DFT results

According to HSE06-D3(BJ)//r2SCAN+rVV10, the reaction SiH2Cl* → SiH* + HCl(g) (elimination from an adsorbed fragment; the group's Cl leaves with one of its own H atoms) at two bonded surface atoms (Ge-SiH2Cl and Ge-H) on otherwise hydrogen-terminated Si(110) surface (periodic surface cell, 1.25 nm²) (remark: not checked against measurements) has a forward reaction barrier, E_a,fwd of 2.76 eV, a reverse barrier height with respect to the products in their adsorbed state of 0.16 eV and an overall reaction barrier, maximum energy rise from any state to a subsequent state, including product desorption of 2.91 eV.

According to rev-vdW-DF2//r2SCAN+rVV10, the reaction C4H12NSi* + H2O → C4H13NOSi + H* at a full inhibitor layer of bis(dimethylamino)dimethylsilane (bound by SiMe2(NMe2)2 + H* → SiC4H12N* + C2H7N; 2.1 per nm²) on amorphous SiO2 surface bearing 4.1 OH groups per nm² (simulation cell cross-section 1.45 nm²) (remark: r2SCAN+rVV10 missed its lab check on layers' densities and losses; one patch of a glass that a learned potential made; the slab has a lower form) has an E_a from the adsorbed state of 1.48 eV, a transition-state energy relative to the separated reactants of 0.85 eV, an energy change of reaction from isolated reactants to adsorbed products of -0.14 eV, an E(separated products) − E(separated reactants) of 0.41 eV and a desorption energy E_des of the gas-phase product of 0.55 eV.

At the HSE06-D3(BJ)//r2SCAN+rVV10 level, the reaction CH3* + H* → CH4(g) (recombinative desorption) at two neighbouring top atoms (In-CH3 and Ga-H) on otherwise hydrogen-covered GaN(0001) surface (H coverage of 3/4 monolayer, surface supercell of 1.05 nm²) (remark: r2SCAN+rVV10 missed its lab check on barriers) shows a forward reaction barrier, E_a,fwd of 2.70 eV and a reverse barrier height with respect to the products in their adsorbed state of 1.71 eV.

At the optB88-vdW//r2SCAN+rVV10 level, the reaction N-H* + Hf(OtBu)4 → N-Hf(OtBu)3* + tBuOH (Hf(OtBu)4 = tetrakis(tert-butoxo)hafnium) at a full inhibitor layer of butanal (bound by butanal → C4H8O*; 0.9 per nm²) on amorphous Si3N4 with surface densities of 4.3 NH2 and 4.3 NH per nm² (simulation cell cross-section 1.16 nm²) (remark: not checked against measurements; an unconfirmed saddle; crowded by its periodic images; its edge-sharing tetrahedra may be unusually reactive; one patch of a glass that a learned potential made; the slab has a lower form) shows an E_a from the adsorbed state of 0.76 eV.

At the HSE06-D3(BJ)//r2SCAN+rVV10 with a ωB97M-V cluster correction level, the etch step I(g) → I (on its neighbour Si), with the surface's Si-Si parted (the first reaction of I• near the Si-Si chain bond of (*Si)(*SiH)2SiI) on Si(110) with one H on each top Si atom (1.25 nm^2 surface supercell) (remark: r2SCAN+rVV10 missed its lab check on barriers; a barrierless path may exist; another bond may react more easily; semilocal DFT tends to lower or remove radicals' barriers) shows an intrinsic activation energy (relative to the adsorbed reactant) of 0.30 eV and a reverse activation barrier, E_a,rev of 0.28 eV.

At the RPBE//r2SCAN+rVV10 level, the reaction SiMe3(NMe2) → SiMe3* + NMe2* (dissociative adsorption) on bare amorphous Al2O3 (1.11 nm² cell) (remark: r2SCAN+rVV10 missed its lab check on barriers; one patch of a glass that a learned potential made) shows an E_a (from the adsorbed state) of 0.61 eV, a transition-state energy relative to the separated reactants of -0.16 eV and an activation energy of the backward reaction of 0.59 eV.

At the r2SCAN on r2SCAN+rVV10 geometries level, the reaction Si-O + H2O → Si-OH + H-O of one molecule with one Si-O bond in Na2Si2O5 with an amorphous structure (average of 3 typical bonds) (remark: barely checked against measurements; a learned potential made the glass; probably about 0.2 eV too low, to judge by coupled cluster on molecules; the search is unsure in glasses with a metal; at some sites the attacked bond doesn't fully break; includes the molecule's move from another atom, where it may react more easily; at some sites a higher saddle may lie on the way) shows a reaction barrier measured from the molecule's most stable state beside the bond of 1.52 eV.

According to rev-vdW-DF2//r2SCAN+rVV10, the reaction SiH2Cl* → SiHCl* + H* (decomposition of an adsorbed fragment; the group's H moves to a surface Si atom that is three or more bonds from its site, and its Si atom bonds to a surface C atom that is two bonds from its site) at the two atoms of one dimer (Si-SiH2Cl and Si-Cl) on otherwise bare Si(001)-2×1 with one C atom in the nearest like top site that isn't bonded to the site (periodic surface cell, 2.36 nm²) (remark: r2SCAN+rVV10 missed its lab check on barriers; a lower path may exist; the reference surface relaxed to a lower form) has a forward reaction barrier, E_a,fwd of 1.40 eV and a barrier for the reverse reaction of 1.77 eV.

According to rev-vdW-DF2//r2SCAN+rVV10, the reaction O-H* + MoO2Br2 → O-MoOBr2(OH)* on TiN(111) with θ(O) = 1 at the next N sites and θ(H) = 1/3 on top of the O (simulation cell cross-section 0.93 nm²) (remark: r2SCAN+rVV10 missed its lab check on barriers; crowded by its periodic images; the adsorbed molecule is an ion) has an E_a from the adsorbed state of 0.07 eV.

At the rev-vdW-DF2//r2SCAN+rVV10 level, the reaction ethanedithiol → HS* + C2H4* + HS* (in which further bonds part too; ethanedithiol = 1,2-ethanedithiol) on bare Cu(111) (0.88 nm² cell) (remark: r2SCAN+rVV10 missed its lab check on barriers) shows an E_a from the adsorbed state of 0.59 eV and a transition-state energy relative to the separated reactants of -0.35 eV.

At the rev-vdW-DF2//r2SCAN+rVV10 level, the reaction SiH4(g) → SiH3* + H* (dissociative adsorption) at two bonded surface atoms (bare Ge and bare Ge) on otherwise hydrogen-terminated Ge(110) surface (periodic surface cell, 1.36 nm²) (remark: r2SCAN+rVV10 missed its lab check on barriers) shows an activation barrier from the adsorbed state of 0.87 eV, a transition-state energy relative to the separated reactants of 0.63 eV, a barrier for the reverse reaction of 1.82 eV and an overall activation energy, largest rise from any state to a later one of 0.87 eV.

According to RPBE//r2SCAN+rVV10, the reaction Hf(NMe2)4 → C8H23HfN4* + H* (by C-H scission, with the H going to the surface's O; Hf(NMe2)4 = tetrakis(dimethylamido)hafnium) on (2×1) oxygen-covered Mo(110) surface (½ ML in threefold sites) (simulation cell cross-section 1.12 nm²) (remark: r2SCAN+rVV10 missed its lab check on barriers; crowded by its periodic images; other bonds change too; the adsorbed molecule has a nearly broken bond) has an E_a from the adsorbed state of 1.35 eV.

At the ωB97M-V//r2SCAN+rVV10 level, the reaction OH* + toluidine → C7H8N* + H2O (toluidine = p-toluidine) on amorphous HfO2 with 6.7 OH per nm² (1.19 nm² cell) (remark: r2SCAN+rVV10 missed its lab check on barriers; one patch of a glass that a learned potential made) shows an E_a from the adsorbed state of 1.24 eV and a transition-state energy relative to the separated reactants of -0.42 eV.